Calculated properties

| compound | system | theory | remark | result |
|---|---|---|---|---|
| α-cristobalite SiO2(101) surface with a single-silanol density of 4.9 nm⁻² | reaction O-Mo(NtBu)2(NMe2)* → O-MoH(NtBu)2* + MeN=CH2 (β-hydride elimination; following O-H* + Mo(NtBu)2(NMe2)2 → O-Mo(NtBu)2(NMe2)* + HNMe2; the grafted Mo is bonded to one O of the surface), lateral cell area of 1.63 nm² | r2SCAN+rVV10 | - | ZPE contribution to the activation energy -0.12 eV; ZPE correction to the reaction energy, with separated products as the final state -0.19 eV |
| amorphous multicomponent oxide with In, Ga and Zn cations in a mole ratio of 1:2:1 | O atom (bonded to 1 In and 2 Ga; 3.25 Å from the defect) (the higher in shift of 2 such) at an O vacancy (charge +2; the missing O was bonded to 2 In and 1 Ga; nearest metals Ga at 2.0 Å, In at 2.0 Å, In at 2.9 Å, In at 3.4 Å and Ga at 3.5 Å) | r2SCAN meta-GGA | not checked against measurements; a learned potential made the glass; includes a lasting rearrangement of the glass; without the cell's charged background, about 0.2 eV higher per unit of positive charge; with the core hole its sign may differ | initial-state O 1s core-level binding energy shift relative to the O average in the defect-free film 0.78 eV; initial-state O 1s core-level binding energy shift relative to the same atom in the defect-free structure 0.38 eV |
| extra O atom at an interstitial site near the amorphous HfO2/amorphous InGaZn4O7 interface | interface 1, depth 4.3 Å into a-HfO2, CN(Hf) = 2 and CN(O) = 1 for charge +2, CN(Hf) = 3 for charge -2 | HSE06 hybrid DFT | one site in one model; not converged with the cell's size; this method missed its lab check | thermodynamic charge-state transition energy (+1/0) measured from the valence band top of amorphous InGaZn4O7 1.18 eV; trap level (+1/0) below EC of a-InGaZn4O7 1.29 eV; thermodynamic charge-state transition energy (+1/0) measured from the valence band top of amorphous HfO2 1.01 eV; trap level (+1/0) below EC of a-HfO2 4.55 eV |
| amorphous In-Ga-Zn oxide (In:Ga:Zn = 2:1:2) | O atom (neighbours Ga at 1.94 Å (which has 3 O), In at 2.21 Å (6 O), In at 2.29 Å (6 O), In at 2.30 Å (6 O); 2.97 Å from the defect) at an O vacancy holding one H (charge +1; as H on metal; the missing O was bonded to 1 In and 2 Ga; nearest metals Ga at 2.1 Å, Ga at 2.4 Å, In at 2.7 Å, Zn at 3.2 Å and Zn at 3.2 Å) | LAK ΔSCF on r2SCAN geometries | not checked against measurements; a learned potential made the glass; without the cell's charged background, about 0.2 eV higher per unit of positive charge | O 1s core-level binding energy shift relative to the O average in the defect-free film 0.34 eV |
| Nb 5-mer on monolayer hexagonal BN | most stable structure located, not reacted with the substrate | r2SCAN+rVV10 | this method missed its lab check | binding energy per atom relative to isolated adatoms (positive = bound) 2.91 eV; energy to remove one atom from the cluster as an isolated adatom 3.93 eV; formation energy per metal atom (reference: bulk metal) 2.92 eV; cluster binding energy per atom with respect to atoms in vacuum (> 0 if bound) 3.84 eV; fragmentation energy into adsorbed clusters of 3 and 2 atoms 3.87 eV |
| beta-Si3N4 | native silicon interstitial (Si_i), spin-1/2 center with charge +1 and roughly S6 symmetry | PBEsol on HSE06 geometries | - | total net spin on nitrogen atoms 0.30 electrons; total net spin on silicon atoms 0.70 electrons |
| an antiparallel bilayer of HfS2 sliding from AbC AcB to AbC BaC stacking | under a vertical pressure of 4 GPa, sites lettered from the bottom, anions in capitals | optB86b-vdW | the same calculation in r2SCAN+rVV10 missed its lab check; sensitive to the choice of valence shells | FK-model width of a shear domain boundary 2.85 nm |
| N2O/Cu2O(111) adsorption system with a bare substrate | adsorbed without dissociation, 0.81/nm² | r2SCAN+rVV10 | distant slab atoms move, so it may depend on the cell's size; the surface is metastable, as it has a lower form | d_min(N_ads-Cu_surf) 1.83 Å; largest change in N-O bond length on adsorption -0.006 Å; largest change in d(N–N) from the free to the adsorbed molecule 0.003 Å |